Calculated properties

1. CaRu₂O₆ (Pnma): r²SCAN and HSE06 optical permittivity ε_opt 9.90, ionic dielectric constant 45.6, refraction index 3.15, birefringence magnitude 0.452, normal-incidence reflectivity from ε_∞ 0.268, α_el 18.6 Å³ per formula unit
2. BaAgP (P6₃/mmc): HSE optical permittivity ε_opt 9.74, refraction index 3.12, birefringence magnitude 0.556, normal-incidence reflectivity from ε_∞ 0.265, α_el 13.7 Å³ per formula unit
3. LiMnTiF₆ (P321): r²SCAN+U and HSE06 (remark: has imaginary modes) optical permittivity ε_opt 2.31, refraction index 1.52, birefringence magnitude 0.002, normal-incidence reflectivity from ε_∞ 0.043, α_el 7.55 Å³ per formula unit, maximum polar-mode LO frequency ω_LO 629 cm⁻¹
4. Ba₃Al₂As₄ (Pnma): HSE optical permittivity ε_opt 8.30, refraction index 2.88, birefringence magnitude 0.103, normal-incidence reflectivity from ε_∞ 0.235, α_el 44.1 Å³ per formula unit
5. SiO₂ (I4̄2d): HSE optical permittivity ε_opt 2.12, refraction index 1.46, birefringence magnitude 0.003, normal-incidence reflectivity from ε_∞ 0.034, α_el 2.90 Å³ per formula unit; vs lab value: SiO2 (amorphous): electronic permittivity 2.13; SiO2 (quartz (amethyst), P3121): size of the birefringence 0.009 (single crystal); SiO2 (quartz, P3121): refractive index 1.5442 (at 589 nm, 293 K)
6. kieserite-type NiSeO₄·H₂O: HSE optical permittivity ε_opt 2.96, refraction index 1.72, birefringence magnitude 0.102, normal-incidence reflectivity from ε_∞ 0.070, α_el 8.79 Å³ per formula unit
7. BaSi(PO₄)₂ (C2/m): r²SCAN optical permittivity ε_opt 2.72, ionic dielectric constant 5.26, refraction index 1.65, birefringence magnitude 0.028, normal-incidence reflectivity from ε_∞ 0.060, α_el 13.1 Å³ per formula unit
8. TlSb₄F₁₃ (I4̄): HSE optical permittivity ε_opt 2.68, refraction index 1.64, birefringence magnitude 0.026, normal-incidence reflectivity from ε_∞ 0.058, α_el 25.7 Å³ per formula unit
9. YCuTe₂ (P3m1): r²SCAN and r²SCAN+rVV10 optical permittivity ε_opt 10.8, ionic dielectric constant 5.80, refraction index 3.28, birefringence magnitude 0.028, normal-incidence reflectivity from ε_∞ 0.284, α_el 20.3 Å³ per formula unit
10. KMgH₃ (Pm3̄m): r²SCAN optical permittivity ε_opt 3.29, ionic dielectric constant 5.17, refraction index 1.82, birefringence magnitude 0.000, normal-incidence reflectivity from ε_∞ 0.084, α_el 6.58 Å³ per formula unit
11. CdS (R3m): HSE optical permittivity ε_opt 5.11, refraction index 2.26, birefringence magnitude 0.010, normal-incidence reflectivity from ε_∞ 0.150, α_el 6.91 Å³ per formula unit; vs lab value: CdS (P63mc): electronic permittivity 5.26, size of the birefringence 0.018 (single crystal, at 650 nm); CdS (wurtzite, P63mc): refractive index 2.529
12. CoS₂O₆F₂ (P3̄): r²SCAN+U+rVV10 and HSE06 optical permittivity ε_opt 2.32, ionic dielectric constant 1.65, refraction index 1.52, birefringence magnitude 0.075, normal-incidence reflectivity from ε_∞ 0.043, α_el 10.4 Å³ per formula unit